First-principles data

| Compound | Symmetry | Functional | Result | measured |
|---|---|---|---|---|
| SnMg2K4Si | Amm2 | r2SCAN | ρ 1.983 g/cm³; mean distance to the closest neighbouring atom 3.140 Å; cell parameter a 6.388 Å; b-axis lattice constant 10.81 Å; lattice parameter c 8.528 Å; avg. NN distance at the K site (15 neighbors) 4.011 Å | - |
| AuHO | P-1 | rev-vdW-DF2 | ρ 8.249 g/cm³; mean distance to the closest neighbouring atom 1.577 Å; cell parameter a 2.869 Å; b-axis lattice constant 3.796 Å; lattice parameter c 8.642 Å; avg. NN distance at the Au site (3 neighbors) 2.062 Å | - |
| MoCo2Al | Fm-3m | PBEsol | ρ 8.132 g/cm³; mean distance to the closest neighbouring atom 2.518 Å; cell parameter a 5.816 Å; avg. NN distance at the Mo site (8 neighbors) 2.518 Å | - |
| In6AgCuPd8 | I4/mmm | r2SCAN | ρ 10.57 g/cm³; mean distance to the closest neighbouring atom 2.782 Å; cell parameter a 4.617 Å; lattice parameter c 25.23 Å; avg. NN distance at the Ag site (14 neighbors) 2.934 Å | - |
| K4ThSe4 | C2/m | HSE06 | ρ 3.473 g/cm³; mean distance to the closest neighbouring atom 3.050 Å; cell parameter a 15.66 Å; b-axis lattice constant 4.516 Å; lattice parameter c 11.17 Å; lattice angle β of the conventional cell 121.5 deg | - |
| ordered FeCl0.5I2.5 | Amm2 | r2SCAN+rVV10 | ρ 5.063 g/cm³; mean distance to the closest neighbouring atom 2.619 Å; cell parameter a 6.446 Å; b-axis lattice constant 12.01 Å; lattice parameter c 6.621 Å; average distance from the Fe site to the atoms in its nearest-neighbour shell 2.356 Å | - |
| NaH2PO4 | Fdd2 | HSE06 | ρ 2.443 g/cm³; mean distance to the closest neighbouring atom 1.392 Å; cell parameter a 10.03 Å; b-axis lattice constant 10.13 Å; lattice parameter c 6.415 Å; avg. NN distance at the Na site (8 neighbors) 2.616 Å | NaH2PO4 (P21/c): density = 2.36 g/cm³ |
| NaSbSeTe | R3m | HSE06 | ρ 5.115 g/cm³; mean distance to the closest neighbouring atom 2.964 Å; cell parameter a 4.238 Å; lattice parameter c 21.99 Å; avg. NN distance at the Na site (6 neighbors) 3.157 Å | - |